Task: estimate the MEAM (force field) result for Al2Ni in P-3m1, no. 164.
Answer: volume 14 Å^3/atom

Task: estimate the r²SCAN result for rock-salt SnTe.
Answer: incompressibility 44 GPa
As measured, it has a bulk modulus of 43.3 GPa (cubic, single crystal, 250 K, from single-crystal elastic constants).

Q: What does rev-vdW-DF2 give for BiMnTe3 in C2/m, no. 12?
A: The magnetization M is 0.0 μB per atom.

Task: estimate the PBE+D3(BJ) result for Mo2WNbS8 in P-6m2, no. 187 (at 1.5 GPa).
Answer: unit-cell parameter a 3.172 Å, c lattice constant 23.59 Å, D_calc 5.856 g cm⁻³, nearest-neighbor distance averaged over all atoms 2.412 Å, shortest W–X distance (X in the first shell) 2.409 Å and largest W–ligand distance in the first coordination shell 2.409 Å